## ZnCr$_5$S$_8$ in I$\bar{4}$m2
r2SCAN shifted to the HSE06 gap results
ordinary-ray index of refraction at a wavelength of 589 nm: 3.18
real part of the refractive index for E ∥ c at 589 nm: 3.41

## Tl$_3$SbBr$_6$ in P4$_2$/m
r2SCAN+rVV10 results
electron effective mass m*: 0.60 m₀